According to r2SCAN, Ge substituting for Cu at the (211) twin boundary in θ-CuAl2 (most stable site, one solute atom per 0.74 nm²) has a shortest Ge-Cu distance from the solute of 2.37 Å, a shortest Ge-Al distance from the solute of 2.63 Å, a Bader charge of the Ge solute of -1.41 e and a Voronoi volume of the Ge solute of 14.0 Å³.